First-principles data

r2SCAN+rVV10 gives initially bare Pd(100), after adsorbing 0.8 Cl per nm² (1.21 nm² cell) (remark: from a provisional projection; its electronic state is in doubt; r2SCAN+rVV10's magnetism here may be an artefact) a mean ICOHP for Cl-Pd pairs where the added Cl binds to 4 Pd of -1.29 eV and an ICOBI_avg (Cl–Pd) for added Cl with 4 Cl–Pd bonds of 0.19.